Calculated properties

At the r2SCAN+rVV10 level, charge-compensated Mg-doped tetragonal HfO2 (P42/nmc) with Mg on 9.38% of cation sites and vacancies on 4.69% of O sites (stress-free, one quasi-random Hf29Mg3O61 cell) (remark: the tetragonal cell is distorted, and is tetragonal only on average; nearer to cubic than to tetragonal) shows a volume per cation site of 32.62 Å³. According to harmonic transition-state theory on RPBE//rev-vdW-DF2, the reaction Al(N(CH3)2)2I* → Al(N(CH3)2)I* + N(CH3)2* on Al-terminated θ-CuAl2(001) has a log10 of the forward rate constant in s⁻¹ (200 °C) of 6.6, a log10 of the forward rate constant in s⁻¹ (300 °C) of 7.8, a log10 of the forward rate constant in s⁻¹ (400 °C) of 8.7, a log10 of the backward rate constant in s⁻¹ (300 °C, per site at unit coverages) of 6.7 and a log10 of the reaction probability per collision from the gas (300 °C) of -1.5. According to HSE06, a gallium dangling bond back-bonded to three nitrogen atoms near the interface of Si3N4 on polar GaN faces (0.6 Å into the GaN from interface 1, the Ga face, (0001), of GaN against Si3N4, total charge 0, reaction: Ga• + H2 → Ga-H + H) (remark: one path at one site in one model; a route with other bond changes is lower; the released atom ends up bonded, not free; an end point may not be fully relaxed; more than one step, with one saddle converged; not checked against measurements) has a reverse barrier of 0.29 eV. According to r2SCAN ΔSCF, C on Al's site next to Ga on Al's site in alpha-Al2O3 [R-3c] (charge +1, atom: C with 3 O at 1.30 Å, part of the defect) (remark: such values missed their lab check) has an initial-state part of the C 1s shift (relative to C on Al's site at charge +1) of -0.04 eV. According to PBEsol on rescaled r2SCAN geometries, the V_Ta–O complex in Ta2N (ditantalum nitride) [P-31m] (O next to 5 Ta and 2 N, including the vacancy's formation, O taken from H2O with release of H2, removed Ta referred to the pure element) (remark: not checked against measurements) has a solution energy (without zero-point energy) of 2.07 eV and a solution energy (with zero-point energy from r2SCAN) of 1.86 eV. At the ωB97M-V/SMD//B3LYP-D4 with no outer waters level, the aqueous equilibrium [NbO(OH)3(H2O)2] + H2O2 ⇌ [NbO(O2)(OH)(H2O)3] + H2O (ligand, in any protonation state: peroxide) (remark: not checked against measurements, and ωB97M-V/SMD's mean absolute error on binding constants is 8.1 log units) shows a log10 of the equilibrium constant at 25 °C of 2.8 and a standard Gibbs energy of reaction at 25 °C of -16.1 kJ/mol. According to RPBE//PBE0-D3(BJ), the gas-phase reaction W2O2Cl8 → 2 WOCl4 (remark: not checked against measurements) has a dissociation enthalpy at 298 K of -33.2 kJ/mol. According to transition-state theory on CCSD(T)//PBE0-D3(BJ), the gas-phase reaction TaH(OMe)4 → Ta(OMe)3 + MeOH (remark: not checked against measurements; the saddle lies below the separated products) has a log10 of the high-pressure rate constant in s⁻¹ (200 °C) of -11.7, a log10 of the high-pressure rate constant in s⁻¹ (300 °C) of -7.2 and a log10 of the high-pressure rate constant in s⁻¹ (400 °C) of -4.1.